Computed values

When Se at the S position in MoK₂O₃S in P1̄ (1 out of 4) is calculated with PBEsol (remark: doubtful: it relaxed to a cell whose proportions differ from the given one's by over 8%), the substitution energy is 0.4 eV.
We ran r2SCAN on Se at the Te position (site 1 of 3) in magnesium telluride in R3m (1 out of 21) and found that its substitution energy is -0.7 eV.
We ran LDA on Hg at the Cd position in ordered Cd₀.₄Zn₀.₆O in R3̄m (1 out of 8) (remark: doubtful: it includes the strain energy of another functional's geometry) and found that its substitution energy is 1.7 eV.
We ran MACE-MPA-0 (machine-learned potential) on Ga at the B position in silver tetracyanoborate in P4̄3m (1 out of 4) and found that its substitution energy is 2.1 eV.
When I at the Se position (next to 3 Cd and 1 Zn) in Zn₅Cd₃S₅Se₃ in Pm (1 out of 6) is calculated with PBEsol, the substitution energy is 1.5 eV.
When Si at the S position in beta-gallium(II) sulfide (1 out of 16) is calculated with PET-OMat-S+D3(BJ) (machine-learned potential), the substitution energy is 3.6 eV.
When Pd at the Co position in γ′-Co₃Ti (1 out of 24) is calculated with MACE-MPA-0 (machine-learned potential), the substitution energy is -0.1 eV.
We ran PBEsol on Cu substituting for Co (site 2 of 3) in Y2FeCo3Si4 in P-4m2 (1 in 12) and found that its substitution energy is 1.0 eV.
We ran PBEsol on Ge substituting for Sb in BaSrAgSb in F-43m (1 in 8) (remark: doubtful) and found that its substitution energy is 1.1 eV.
We ran mBEEF on Mg at the Ge position (4-fold site) in Al₆Ge₅ in R3̄c (1 out of 20) (remark: doubtful: it includes the strain energy of another functional's geometry) and found that its substitution energy is 1.9 eV.
We ran PBEsol on Sn at the Sb position in Al₂In₂P₃Sb in R3m (1 out of 4) and found that its substitution energy is 0.3 eV.
We ran r2SCAN on Nb at the Sc position in Sc₂MgSi₂ in P4/mbm (1 out of 12) and found that its substitution energy is 1.0 eV.